DFT results

trigonal Ga3BN2P2 (P3m1), neutral gallium monovacancy (site 2 of 3), 32-atom cell, chemical potentials of the pure elements | DFT (LDA) (remark: doubtful: it includes the strain energy of another functional's geometry) | formation energy E_f: 0.96 eV
Ti3WRu4 (R-3m), neutral Ru vacancy (next to 7 Ti and 1 W), 32-atom cell, from the pure elements | DFT-PBEsol | formation energy E_f: 1.74 eV
tetragonal CeSF (P4/nmm), neutral fluorine monovacancy, 24-atom cell, chemical potentials of the pure elements | DFT-PBEsol | formation energy E_f: 5.43 eV
cubic PdNb3 (Pm-3n), neutral interstitial hydrogen atom, 32-atom simulation cell, Nb-rich chemical potentials | PET-OMAD-S (machine-learned potential) | formation energy E_f: -0.14 eV
trigonal Zn3CdBe4Te8 (P3m1), neutral tellurium monovacancy (site 6 of 8), 48-atom cell, chemical potentials of the pure elements | SCAN+rVV10 (remark: doubtful: it includes the strain energy of another functional's geometry) | formation energy E_f: 1.37 eV
trigonal HfY2N3 (P-3m1), neutral nitrogen monovacancy (next to 3 Hf and 3 Y), 24-atom cell, chemical potentials of the pure elements | MACE-MPA-0 (machine-learned potential) | formation energy E_f: 4.32 eV
monoclinic Ba2SiS4 (P21/m), neutral barium monovacancy (8-fold site), 28-atom cell, chemical potentials of the pure elements | r2SCAN+rVV10 (remark: doubtful: it includes the strain energy of another functional's geometry) | formation energy E_f: 8.17 eV
rhombohedral Pb7S5Se2 (R-3m), neutral sulfur monovacancy (site 3 of 3), 42-atom cell, chemical potentials of the pure elements | PET-OMAD-S (machine-learned potential) | formation energy E_f: 2.11 eV
orthorhombic FeAs2O (Pmc21), neutral oxygen self-interstitial, 32-atom cell, chemical potentials of the pure elements | rVV10 | formation energy E_f: -1.95 eV
rhombohedral InSr2KBr6 (R3), neutral antisite potassium on the strontium sublattice (site 2 of 2), 30-atom cell, chemical potentials of the pure elements | AM05 (remark: doubtful: it includes the strain energy of another functional's geometry) | formation energy E_f: 2.52 eV
tetragonal Bi2MgSrCs2 (P-4m2), neutral cesium monovacancy, 24-atom cell, chemical potentials of the pure elements | DFT-PBEsol | formation energy E_f: 2.11 eV
triclinic AgNiSr3 (P-1), neutral silver self-interstitial, 30-atom cell, chemical potentials of the pure elements | DFT (r2SCAN) | formation energy E_f: 0.11 eV